Calculations on the aqueous conversion of [Mn(C3H4N2)(OH)(H2O)4]⁺ (octahedral, sextet, ligand bound by 1 ring N, protonated at ring N) to [Mn(C3H3N2)(H2O)5]⁺ (octahedral, sextet, ligand bound by 1 ring N) (balanced by liquid water; ligand, in any protonation state: pyrazole) with LC-ωPBE-D3(BJ)/SMD//B3LYP-D4 with no outer waters (remark: not checked against measurements) yield a standard Gibbs energy change at 25 °C of 5.9 kJ/mol.
With rev-vdW-DF2, we obtain for SiBr₂Cl₂ adsorbed on C49 TiSi₂(021) with Si termination (a < c < b setting) a Cl-Si bond length within the adsorbate of 2.04 Å and a Si-Br bond length within the adsorbate of 2.21 Å.
Calculations on a single Cu adatom on one layer of pseudomorphic Ir on Rh(111) with RPBE (remark: the same calculation in r2SCAN+rVV10 missed its lab check on metal adatoms; the added element's arrangement is assumed) yield an adsorption energy from the free atom (negative if bound) of -2.760 eV.
Calculations on an isolated neutral S–Cd atom pair (lowest potential curve found, separated-atom asymptote set to zero) with scalar-relativistic r²SCAN (remark: not checked against measurements) yield an interaction energy (0.25 Å apart) of 8194.2 eV, an interaction energy (0.3 Å apart) of 5459.9 eV, an interaction energy (0.35 Å apart) of 3778.3 eV, an interaction energy (0.4 Å apart) of 2644.7 eV, an interaction energy (0.45 Å apart) of 1902.1 eV and an interaction energy (0.5 Å apart) of 1405.2 eV.